Computed values

Within r2SCAN+rVV10, the etch step (*Si)(*SiH)2SiBr + HCl(g) → (*Si)(*SiH)SiBrCl + *SiH2 (HCl breaking the Si-Si chain bond) on Si(110), with one H on each top Si atom (1.25 nm² cell) is found to have a zero-point energy term in the adsorption energy of the pre-reaction complex of 0.03 eV and a ΔZPE of reaction, from isolated reactants to product of 0.06 eV.
The etch step (*Ge)2SiCl2 + Cl(g) → (*Ge)SiCl3 + *Ge• (Cl• breaking the Si-Ge back bond, from the Si side; once the site has reacted with 1 Cl2) on Si₀.₅Ge₀.₅(100)-(2×1) slab with every dimer atom bonded to a single Cl (Si site, starting bonds (Å): Cl 2.03, Cl 2.09, Ge 2.37, Ge 2.43, cell 1.22 nm²) was studied in r2SCAN+rVV10 (remark: includes the strain of a crowded layer; one random arrangement of the alloy; without the halogen atom's spin-orbit coupling), where its zero-point energy change upon adsorption prior to reaction equals 0 eV.
The reaction O-H* + Al(acac)3 → O-Al(acac)2* + Hacac (first ligand exchange) on α-cristobalite SiO₂(101) with a single-silanol density of 4.9 nm⁻² (1.63 nm² surface cell) was studied in r2SCAN+rVV10, where its ZPE(adsorbed pre-reaction complex) − ZPE(separated reactants) equals 0.00 eV and its ΔZPVE from isolated reactants to isolated products equals -0.01 eV.
Within r2SCAN+rVV10, the reaction O-H* + FeCp2 → O-Fe(C5H5)* + CpH (first ligand exchange) on hydroxylated α-Al2O3(0001), with 15.3 bridging OH per nm² (1.37 nm² cell) is found to have a ZPE shift of the initial-state adsorption energy (before reaction) of 0.02 eV and a difference in zero-point energy between the separated products and the separated reactants (products minus reactants) of -0.11 eV.